Calculated properties

tetragonal TiSiN (No. 109), +1.6% equibiaxial strain in (001); MACE-MPA-0 (machine-learned potential); cell volume per atom: 11.5 Å3/atom
Sn₂NBr, two-dimensional (2D) nanosheet, +1.6% in-plane uniaxial strain perpendicular to the shortest lattice vector; GGA-PBE (remark: doubtful); me*: 0.29 m_0
ScTe (Fm-3m); PET-MAD-S 1.6 (machine-learned potential) (remark: without LO-TO splitting); ω_max(Γ): 204 cm^-1
orthorhombic ordered In₀.₅Ga₀.₂₅Al₀.₂₅Sb (No. 25), uniaxial [010] strain of +3%; r2SCAN meta-GGA; d_max from Al to its first coordination shell: 2.729 Å; mean ε_trans: -0.776 %
trigonal InGaAlN₃ (No. 156), pressure: 3 GPa; GGA-PBE; theoretical smallest valence-to-conduction band gap at the same k-point: 0.861 eV
rhombohedral Cd₄Zn₃SeTe₆ (No. 160); PBEsol+U; me*: 0.06 m_0
trigonal VSnS₂Se₂ (No. 156); PBE+D3(BJ); net spin moment: 0.17 Bohr magnetons per atom
trigonal B₃AlP₃As (No. 156); GGA-PBEsol; shear modulus (VRH average): 90.86 GPa; VRH-averaged elastic modulus E: 219.5 GPa; c11: 243.6 GPa; c12: 58.01 GPa; c13: 45.44 GPa; c33: 352.4 GPa
Ba2ScNbO6 (P4/mmm), +2% uniaxial strain along [110]; PET-OMat-S (machine-learned potential); E(ε) − E(0): 3.988 meV/atom; uniaxial tensile stress (negative in compression): 4.376 GPa
YScAlN3 (Imm2); GGA-PBEsol; heat of formation: -1.58 eV/atom
PtSeTe (P3m1), P3m1 order with 100% unlike pairs; r²SCAN+D3(BJ); cell volume per atom: 22.4 Å3/atom
L10 PdPt; MACE-MPA-0 (machine-learned potential); energy relative to the ordered R3̄m structure: 9.435 meV/atom
monoclinic ordered CdS₀.₂₅Se₀.₇₅ (No. 8); RPBE; cell volume per atom: 29.5 Å3/atom
SnO2 (Fddd); HSE06@PBE; theoretical energy band gap: 3.74 eV; vs experimental value: SnO2 (P42/mnm): band gap 3.54 eV
orthorhombic AlB₃N₃Sb (No. 25); r²SCAN+D3(BJ); theoretical energy band gap: 0.00 eV
SnZn2Te3 (I4/mmm); PET-MAD-S 1.6 (machine-learned potential); heat of formation: -0.22 eV/atom
rhombohedral ordered AlAs₀.₅Sb₀.₅ (No. 160), -1.5% equibiaxial strain in (0001); PET-OMat-S (machine-learned potential); E(ε) − E(0): 4.848 meV/atom; average of the two in-plane principal stresses (tension taken as positive): -1.934 GPa
tetragonal Cs₃BrI₂ (No. 123); GGA-PBEsol; directional harmonic mean hole mass ⟨1/mh*⟩⁻¹: 1.029 m_0; shear modulus (VRH average): 8.10 GPa; VRH-averaged elastic modulus E: 20.29 GPa; c11: 26.91 GPa; c12: 6.81 GPa
monoclinic ordered In₀.₆₂₅Al₀.₂₅Ga₀.₁₂₅S (No. 5); optB86b-vdW (remark: doubtful: it includes the strain energy of another functional's geometry); heat of formation: -0.74 eV/atom
cubic LiCuTi₄S₈ (No. 216), uniaxial [111] strain of +1%; GGA-PBE; E(ε) − E(0): 0.523 meV/atom; uniaxial tensile stress (negative in compression): 0.906 GPa
monoclinic InAg₇O₄ (No. 12), +0.75% equibiaxial strain in (001); GGA-PBEsol (remark: doubtful: the average over energy may be far from the value at the Fermi level itself, and can even change the other way); average DOS within approximately ±0.4 eV of the Fermi level: 0.094 states/eV per atom
trigonal ordered Cd₀.₅Zn₀.₅S₀.₇₅Te₀.₂₅ (No. 156); GGA-PBE; cell length a: 4.119 Å; unit-cell parameter c: 13.78 Å; crystal density: 4.750 g/cm³; average nearest-neighbor distance: 2.493 Å
trigonal Pb₂Bi₂Se₅ (No. 164); rev-vdW-DF2; me*: 0.14 m_0
Hg4ZnTe5 (I-4m2), +2.25% biaxial strain in the (110) plane; GGA-PBE; out-of-plane strain normal to (110): -2.937 %